Formula; Space group; Functional; Result
monoclinic Ba3Cu2Sb4; C2/m; r2SCAN+rVV10; "electrons per atom (filled shells, Ba 5p) 6.0; band centre from the Fermi level (filled shells, Ba 5p) -14.02 eV; electrons per atom (filled shells, Cu 3d) 9.8; band centre from the Fermi level (filled shells, Cu 3d) -3.19 eV; electrons per atom (filled shells, Sb 5s) 1.8; band centre from the Fermi level (filled shells, Sb 5s) -9.46 eV"
monoclinic K2CeBiSe4; P2/m; r2SCAN+rVV10; "electrons per atom (filled shells, K 3p) 6.0; band centre from the valence band top (filled shells, K 3p) -14.47 eV; electrons per atom (filled shells, Ce 5d) 1.7; electrons per atom (filled shells, Ce 4f) 1.2; band centre from the valence band top (filled shells, Ce 4f) -0.22 eV; electrons per atom (filled shells, Bi 6s) 2.0"
tetragonal Y3Fe4B4C3; I4/mmm; r²SCAN; "electrons per atom (filled shells, Y 4d) 1.9; band centre from the Fermi level (filled shells, Y 4d) -3.36 eV; electrons per atom (filled shells, Fe 3d) 6.7; band centre from the Fermi level (filled shells, Fe 3d) -2.37 eV; electrons per atom (filled shells, B 2p) 2.6; band centre from the Fermi level (filled shells, B 2p) -4.13 eV"
tetragonal LaYBi; I4/mmm; r2SCAN+rVV10; "electrons per atom (filled shells, La 5d) 2.5; band centre from the Fermi level (filled shells, La 5d) -1.51 eV; electrons per atom (filled shells, La 4f) 0.2; band centre from the Fermi level (filled shells, La 4f) -1.08 eV; electrons per atom (filled shells, Y 4d) 2.0; band centre from the Fermi level (filled shells, Y 4d) -1.87 eV"
Ba3Au; Pnma; r²SCAN; "electrons per atom (filled shells, Ba 5p) 6.0; band centre from the Fermi level (filled shells, Ba 5p) -14.52 eV; electrons per atom (filled shells, Au 5d) 9.8; band centre from the Fermi level (filled shells, Au 5d) -4.57 eV"
Ca3Pd2Ga9; Immm; r²SCAN; "electrons per atom (filled shells, Pd 4d) 9.3; band centre from the Fermi level (filled shells, Pd 4d) -3.37 eV; electrons per atom (filled shells, Ga 4s) 1.1; band centre from the Fermi level (filled shells, Ga 4s) -6.68 eV; electrons per atom (filled shells, Ga 4p) 2.4; band centre from the Fermi level (filled shells, Ga 4p) -3.15 eV"
monoclinic EuPSe3; P2_1/c; r2SCAN+rVV10; "electrons per atom (filled shells, Eu 5d) 1.3; electrons per atom (filled shells, Eu 4f) 6.9; band centre from the valence band top (filled shells, Eu 4f) -0.08 eV; electrons per atom (filled shells, P 3p) 3.0; electrons per atom (filled shells, Se 4p) 4.4; band centre from the valence band top (filled shells, Se 4p) -3.87 eV"
orthorhombic HfCoAs; Pnma; r²SCAN; "electrons per atom (filled shells, As 4p) 3.7; band centre from the Fermi level (filled shells, As 4p) -5.20 eV"
rhombohedral Nb2GaC; R-3m; r²SCAN; "electrons per atom (filled shells, C 2p) 3.1; band centre from the Fermi level (filled shells, C 2p) -4.89 eV"
orthorhombic Hf2TiIn3; Cmmm; r²SCAN; "electrons per atom (filled shells, Hf 5d) 3.2; band centre from the Fermi level (filled shells, Hf 5d) -1.84 eV; electrons per atom (filled shells, Ti 3d) 2.8; band centre from the Fermi level (filled shells, Ti 3d) -1.34 eV; electrons per atom (filled shells, In 5s) 1.0; band centre from the Fermi level (filled shells, In 5s) -6.39 eV"
hexagonal Ca3La3(BO3)5; P6_3mc; r²SCAN; "electrons per atom (filled shells, La 5d) 1.1; band centre from the valence band top (filled shells, La 5d) -2.97 eV; electrons per atom (filled shells, La 4f) 0.2; band centre from the valence band top (filled shells, La 4f) -2.02 eV; electrons per atom (filled shells, B 2p) 1.0; band centre from the valence band top (filled shells, B 2p) -4.27 eV"
monoclinic Pd8B2Sb; C2/m; r²SCAN; "electrons per atom (filled shells, Pd 4d) 9.3; band centre from the Fermi level (filled shells, Pd 4d) -3.10 eV; electrons per atom (filled shells, B 2p) 2.3; band centre from the Fermi level (filled shells, B 2p) -4.41 eV; electrons per atom (filled shells, Sb 5s) 1.5; band centre from the Fermi level (filled shells, Sb 5s) -10.30 eV"
cubic K2CaPuO6; Fm-3m; r²SCAN; "electrons per atom (filled shells, O 2p) 4.7; band centre from the valence band top (filled shells, O 2p) -1.79 eV"
cubic Li4CeCu3F12; Im-3; r2SCAN+U; "electrons per atom (filled shells, F 2p) 5.7; band centre from the Fermi level (filled shells, F 2p) -5.76 eV"
Hf4CrZn3; P4/mmm; r²SCAN; "electrons per atom (filled shells, Hf 5d) 3.4; band centre from the Fermi level (filled shells, Hf 5d) -2.00 eV; electrons per atom (filled shells, Cr 3d) 5.1; band centre from the Fermi level (filled shells, Cr 3d) -1.79 eV; electrons per atom (filled shells, Zn 3d) 9.9; band centre from the Fermi level (filled shells, Zn 3d) -7.41 eV"
orthorhombic TiPd2In2; Pmmn; r²SCAN; "electrons per atom (filled shells, In 5p) 2.2; band centre from the Fermi level (filled shells, In 5p) -2.88 eV"
alpha-K2Hg3Sn2S8; -; r2SCAN+rVV10; "electrons per atom (filled shells, K 3p) 6.0; band centre from the valence band top (filled shells, K 3p) -12.94 eV; electrons per atom (filled shells, Hg 5d) 9.9; band centre from the valence band top (filled shells, Hg 5d) -6.54 eV; electrons per atom (filled shells, Sn 5s) 1.2; band centre from the valence band top (filled shells, Sn 5s) -8.53 eV"
cubic NbRhIrCu; F-43m; r²SCAN; "electrons per atom (filled shells, Nb 4d) 4.1; band centre from the Fermi level (filled shells, Nb 4d) -3.81 eV; electrons per atom (filled shells, Rh 4d) 8.3; band centre from the Fermi level (filled shells, Rh 4d) -3.28 eV; electrons per atom (filled shells, Ir 5d) 8.0; band centre from the Fermi level (filled shells, Ir 5d) -3.56 eV"
monoclinic Zn11AlSn; C2/m; r²SCAN; "electrons per atom (filled shells, Zn 3d) 10; band centre from the Fermi level (filled shells, Zn 3d) -7.93 eV; electrons per atom (filled shells, Al 3p) 3.4; band centre from the Fermi level (filled shells, Al 3p) -4.44 eV; electrons per atom (filled shells, Sn 5s) 1.9; band centre from the Fermi level (filled shells, Sn 5s) -6.78 eV"
Co2NiGa8; Cmmm; r²SCAN; "electrons per atom (filled shells, Co 3d) 8.0; band centre from the Fermi level (filled shells, Co 3d) -1.95 eV; electrons per atom (filled shells, Ni 3d) 8.8; band centre from the Fermi level (filled shells, Ni 3d) -2.75 eV; electrons per atom (filled shells, Ga 4s) 1.1; band centre from the Fermi level (filled shells, Ga 4s) -6.81 eV"
monoclinic SrFeTeO6; C2; r2SCAN+U; "electrons per atom (filled shells, O 2p) 5.0; band centre from the valence band top (filled shells, O 2p) -2.79 eV"
orthorhombic YRhSi2; Cmcm; r²SCAN; "electrons per atom (filled shells, Y 4d) 2.1; band centre from the Fermi level (filled shells, Y 4d) -2.61 eV; electrons per atom (filled shells, Rh 4d) 8.4; band centre from the Fermi level (filled shells, Rh 4d) -3.36 eV; electrons per atom (filled shells, Si 3p) 2.8; band centre from the Fermi level (filled shells, Si 3p) -3.63 eV"
orthorhombic Sr4Zr3O10; Pbca; r²SCAN; "electrons per atom (filled shells, Zr 4d) 1.8; band centre from the valence band top (filled shells, Zr 4d) -2.55 eV; electrons per atom (filled shells, O 2p) 5.1; band centre from the valence band top (filled shells, O 2p) -1.43 eV"
hexagonal LaNiSi; P6_3/mmc; r²SCAN; "electrons per atom (filled shells, Si 3p) 3.1; band centre from the Fermi level (filled shells, Si 3p) -2.36 eV"
cubic HfRuTe; F-43m; r²SCAN; "electrons per atom (filled shells, Te 5p) 4.1; band centre from the valence band top (filled shells, Te 5p) -4.69 eV"
tetragonal Ta4FeCu; P4/mcc; r²SCAN; "electrons per atom (filled shells, Ta 5d) 4.1; band centre from the Fermi level (filled shells, Ta 5d) -2.08 eV; electrons per atom (filled shells, Fe 3d) 6.8; band centre from the Fermi level (filled shells, Fe 3d) -2.45 eV; electrons per atom (filled shells, Cu 3d) 9.6; band centre from the Fermi level (filled shells, Cu 3d) -3.99 eV"
hexagonal Ti2BiAs; P6_3/mmc; r²SCAN; "electrons per atom (filled shells, Ti 3d) 3.0; band centre from the Fermi level (filled shells, Ti 3d) -2.00 eV; electrons per atom (filled shells, Bi 6s) 1.7; band centre from the Fermi level (filled shells, Bi 6s) -11.21 eV; electrons per atom (filled shells, Bi 6p) 3.6; band centre from the Fermi level (filled shells, Bi 6p) -2.87 eV"
C16H18O6; P-1; r2SCAN+rVV10; "electrons per atom (filled shells, C 2p) 2.7; band centre from the valence band top (filled shells, C 2p) -5.01 eV; electrons per atom (filled shells, H 1s) 0.7; band centre from the valence band top (filled shells, H 1s) -5.58 eV; electrons per atom (filled shells, O 2p) 4.5; band centre from the valence band top (filled shells, O 2p) -4.39 eV"
tetragonal VNi4Cu3; I4/mmm; r²SCAN; "electrons per atom (filled shells, V 3d) 3.9; band centre from the Fermi level (filled shells, V 3d) -2.69 eV; electrons per atom (filled shells, Ni 3d) 8.9; band centre from the Fermi level (filled shells, Ni 3d) -1.96 eV; electrons per atom (filled shells, Cu 3d) 9.7; band centre from the Fermi level (filled shells, Cu 3d) -3.07 eV"
monoclinic CePd3As2; C2/m; r²SCAN; "electrons per atom (filled shells, Ce 5d) 2.1; band centre from the Fermi level (filled shells, Ce 5d) -2.98 eV; electrons per atom (filled shells, Ce 4f) 1.2; band centre from the Fermi level (filled shells, Ce 4f) -0.51 eV; electrons per atom (filled shells, Pd 4d) 9.2; band centre from the Fermi level (filled shells, Pd 4d) -3.37 eV"
orthorhombic Sr2MgAg3; Fmmm; r²SCAN; "electrons per atom (filled shells, Ag 4d) 9.9; band centre from the Fermi level (filled shells, Ag 4d) -4.98 eV"
orthorhombic MgPtO2; Cmmm; r²SCAN; "electrons per atom (filled shells, Pt 5d) 8.3; band centre from the Fermi level (filled shells, Pt 5d) -2.82 eV; electrons per atom (filled shells, O 2p) 5.2; band centre from the Fermi level (filled shells, O 2p) -3.79 eV"